Simulation summary

## InFeCo2 (P4/mmm, tetragonal)
DFT (PBEsol) results
net magnetic moment μ: 1.3 μB per atom

## beta-manganese dioxide (P42/mnm, tetragonal), under biaxial strain of +1.2% in the (001) plane
DFT (PBEsol) results
net magnetic moment μ: 0.0 μB per atom

## Ti2SnMnO6 (R3, rhombohedral)
DFT (LDA) results
net magnetic moment μ: 0.5 μB per atom

## VSnS4 (P2/m), on the lattice of VSnSe4
DFT (LDA) results
net magnetic moment μ: 0.0 μB per atom

## ordered VSe0.25Te1.75 (P3m1, trigonal)
optB88-vdW results
net magnetic moment μ: 0.3 μB per atom

## Ni2CuO4 (Fd-3m, cubic)
revTPSS results
net magnetic moment μ: 0.1 μB per atom

## HoBi (Fm-3m)
rev-vdW-DF2+U results
net magnetic moment μ: 1.9 μB per atom

## Pb2Co4Sr (Fmmm, orthorhombic)
DFT (PBE) results
net magnetic moment μ: 0.0 μB per atom

## CuCoTa (Cmcm, orthorhombic), strained +1.5% in shear between [001] and [010]
DFT (PBEsol) results
net magnetic moment μ: 0.2 μB per atom

## rutile iron(II) fluoride (P42/mnm, tetragonal), under biaxial strain of -1% in the (001) plane
rSCAN results
net magnetic moment μ: 0.0 μB per atom
measured: FeF2 (amorphous): saturation moment per atom 1.3 μB (film, approximate; saturated at high field, below 21 K, magnetization)

## L12 FeNi3 (Pm-3m, cubic), under biaxial strain of +3% in the (001) plane
DFT (PBEsol) results
net magnetic moment μ: 1.2 μB per atom
measured: unstrained FeNi3 (Cu3Au type, Pm-3m): saturation moment per atom 1.2 μB (0 K, ordered state)

## CoP2O6 (C2/c)
DFT (r2SCAN) results
net magnetic moment μ: 0.3 μB per atom